compound; space group; case; functional; remark; result
Co2Si(100)/Ru(10-11) stack, fit 2; -; -; r²SCAN+rVV10; -; "ideal work of separation (W_sep) 4.92 J m⁻²; minimum distance across the interface d_min 2.20 Å; work function difference (Co2Si minus Ru) -0.997 eV"
Pbca ZnAs(001) on P-3m1 CaMg2As2(0001); -; -; r²SCAN+rVV10; -; "ideal work of separation (W_sep) 0.839 J m⁻²; minimum distance across the interface d_min 2.51 Å; interfacial dipole 1.53 eV"
Cmc21 BaMgF4(010) on Pm-3m BaZrO3(110); -; -; r²SCAN+rVV10 with HSE06 band edges; -; "valence-band offset (BaMgF4 minus BaZrO3) -2.71 eV; conduction-band offset (BaMgF4 minus BaZrO3) 2.08 eV"
Ag3Sn(100)/MgRh2O4(111) stack; -; -; r²SCAN+rVV10; this method failed a lab check: work of separation; ideal work of separation (W_sep) 2.08 J m⁻²
Ta3Ca on amorphous HfO2; -; -; DFT (r2SCAN); "a learned potential made the glass; this method failed a lab check: effective work function on HfO₂"; WF_eff 3.36 eV
Ba5Nb4O15(0001) grown on Ca2Si(100); -; -; r²SCAN+rVV10 with HSE06 band edges; -; "valence-band offset (Ba5Nb4O15 minus Ca2Si) -3.81 eV; conduction-band offset (Ba5Nb4O15 minus Ca2Si) -0.386 eV"
SmSF(001) grown on AlInAs2(001) [zincblende (100)]; -; -; r²SCAN+rVV10 with HSE06 band edges; 4f levels left out; "valence-band offset (SmSF minus AlInAs2) -1.99 eV; conduction-band offset (SmSF minus AlInAs2) -1.35 eV"
F-43m AlAs(110) on P4mm BaTiO3(110); -; -; r²SCAN+rVV10; -; "ideal work of separation (W_sep) 1.66 J m⁻²; minimum distance across the interface d_min 1.81 Å; interfacial dipole 2.09 eV"
LiPd(10-10)/ZnCN2(110) stack; -; -; r²SCAN+rVV10; this method failed a lab check: work of separation; ideal work of separation (W_sep) 1.03 J m⁻²
BeS(110)/trigonal SiO2(10-11) stack, fit 2; -; -; r²SCAN+rVV10; -; minimum distance across the interface d_min 1.48 Å
CuCdGaS3; No. 20; (310) surface; DFT (r2SCAN); -; surface formation energy 0.50 J m⁻²
Fm-3m LiCl(100) on I4/mmm SrO2(001); -; -; r²SCAN+rVV10; -; "ideal work of separation (W_sep) 0.703 J m⁻²; minimum distance across the interface d_min 2.13 Å; interfacial dipole 0.756 eV"
BiOF(001)/Si(110) stack, fit 4; -; -; r²SCAN+rVV10; -; "ideal work of separation (W_sep) 0.787 J m⁻²; minimum distance across the interface d_min 1.69 Å; interfacial dipole -1.15 eV"
Pm-3m MgAu(111) on Pnma BaSi2O5(100); -; -; r²SCAN+rVV10; this method failed a lab check: work of separation; ideal work of separation (W_sep) 0.937 J m⁻²
monolayer ZrSeS stacked on monolayer MoSSe; -; -; r²SCAN+rVV10 with HSE06 band edges; this method failed a lab check: barrier for holes; valence-band offset (MoSSe minus ZrSeS) 0.628 eV
Cu2O(110) grown on SiB3(010); -; -; r²SCAN+rVV10 with HSE06 band edges; -; "valence-band offset (Cu2O minus SiB3) 0.0756 eV; conduction-band offset (Cu2O minus SiB3) -0.162 eV"
monolayer SnO stacked on monolayer ZrNI; -; -; r²SCAN+rVV10 with HSE06 band edges; this method failed a lab check: barrier for holes; valence-band offset (ZrNI minus SnO) 0.703 eV
F-43m ZnS(110) on Fm-3m CeO2(110); -; -; r²SCAN+rVV10 with HSE06 band edges; -; "valence-band offset (ZnS minus CeO2) 1.76 eV; conduction-band offset (ZnS minus CeO2) 1.69 eV"
Zr0.3Si0.7O2 on 4H-SiC; -; -; DFT (r2SCAN); a learned potential made the glass; "density ρ of the insulating film 2.93 g/cc; high-frequency dielectric constant of the insulator 2.62"
monolayer PtSSe stacked on monolayer InSe; -; -; r²SCAN+rVV10 with HSE06 band edges; this method failed a lab check: barrier for holes; valence-band offset (InSe minus PtSSe) -0.350 eV
hexagonal CdSe(10-10) grown on cubic GeTe(100), fit 2; -; -; r²SCAN+rVV10 with HSE06 band edges; -; "valence-band offset (CdSe minus GeTe) -1.64 eV; conduction-band offset (CdSe minus GeTe) -0.466 eV"
YZn deposited on HfO2; -; -; DFT (r2SCAN); "a learned potential made the glass; this method failed a lab check: effective work function on HfO₂"; WF_eff 3.23 eV
Mg2GeO4(110) grown on NaErS2(10-14); -; -; r²SCAN+rVV10 with HSE06 band edges; 4f levels left out; "valence-band offset (Mg2GeO4 minus NaErS2) -2.61 eV; conduction-band offset (Mg2GeO4 minus NaErS2) -0.503 eV"
P21/c SrNb2O6(010) on Fm-3m CaF2(110); -; -; r²SCAN+rVV10; -; "ideal work of separation (W_sep) 0.877 J m⁻²; minimum distance across the interface d_min 2.24 Å; interfacial dipole 0.867 eV"
FePt(001) on a BeTe(110) substrate; -; -; r²SCAN+rVV10 with HSE06 band edges; this method failed a lab check: a barrier's change between two metals on one substrate; "electron barrier height 1.35 eV; hole barrier height 1.03 eV"
Ti3Be on amorphous SiO2; -; -; DFT (r2SCAN); a learned potential made the glass; "WF_eff 3.66 eV; vacuum work function of the separated metal slab 3.46 eV; unrelaxed W_ad 3.31 J m⁻²"
CdZnTe2(100) [zincblende (110)] grown on Ca4Sb2O(001); -; -; r²SCAN+rVV10 with HSE06 band edges; -; "valence-band offset (CdZnTe2 minus Ca4Sb2O) -0.471 eV; conduction-band offset (CdZnTe2 minus Ca4Sb2O) -0.306 eV"
Cmcm Nb2B3(010) on C2/m In2Si2O7(010); -; -; r²SCAN+rVV10; this method failed a lab check: work of separation; ideal work of separation (W_sep) 2.91 J m⁻²
Ga0.75In0.25Sb/Al0.75In0.25Sb interface on In0.125Al0.875Sb(001); -; -; HSE06+SOC; -; "conduction-band offset (Al0.75In0.25Sb minus Ga0.75In0.25Sb) 0.767 eV; valence-band offset (Ga0.75In0.25Sb minus Al0.75In0.25Sb) 0.318 eV; calculated energy gap of Ga0.75In0.25Sb 0.323 eV; calculated energy gap of Al0.75In0.25Sb 1.41 eV"
Mg0.25Zn0.75Se/Ge interface on Si0.125Ge0.875(110); -; -; HSE06+SOC; this method failed a lab check: barrier for electrons; conduction-band offset (Ge minus Mg0.25Zn0.75Se) -0.150 eV
Al(111) on Mg-ended KMgF3(001) (cubic perovskite structure); -; -; r²SCAN+rVV10; this method failed a lab check: a work of adhesion's change between two substrates; "separation work 0.360 J m⁻²; adhesion work (no more than twice the surface energy of the metal) 0.363 J m⁻²; contact angle (CA) 130 deg"
Hf3Ge(110)/PrNbO4(010) stack; -; -; r²SCAN+rVV10; this method failed a lab check: work of separation; ideal work of separation (W_sep) 2.26 J m⁻²